Crystal & Symmetry & Theory & Result \\
\hline
Ba2SnTe2Se2 & P21/m & r2SCAN+rVV10 & atomic volume 35.2 Å^3/atom \\
TaSn & P213 & r²SCAN & Ta–Sn nearest-neighbor distance 2.75 Å \\
CsAgPS3 & C2/m & r2SCAN+rVV10 & hole effective mass along b 0.92 m_0; effective mass of holes in a direction inclined at 2° to [10−1] 1.9 m_0; effective mass of holes in a direction inclined at 25° to [101] 8.8 m_0 \\
Ti5O & C2/c & r²SCAN & L* value 80; CIELAB a* (+ red, − green) -1; colour coordinate b* 2; C* (CIELAB color) 2 \\
AuSnF6 & P-1 & r2SCAN+rVV10 & effective mass mn* for electrons 12° away from [10−1] 22 m_0; effective mass mn* for electrons 6° away from [111] 42 m_0 \\
C17H12N2O & P-1 & r2SCAN+rVV10 & average QTAIM charge of C 0.17 e; average QTAIM charge of H 0.07 e; average QTAIM charge of O -1.16 e; average QTAIM charge of N -1.27 e \\
Nd3Au3Sb4 & I-43d & r2SCAN+rVV10 & modulus of elasticity in shear 45.1 GPa; modulus of elasticity 115 GPa; Poisson's ratio 0.28; theoretical density 9.95 g/cm³; bulk modulus −V(∂P/∂V) 87.0 GPa; AU 0.01 \\
Li2VHO2 & P-3m1 & r²SCAN & V–O nearest-neighbor distance 2.02 Å; Li–H nearest-neighbor distance 2.03 Å \\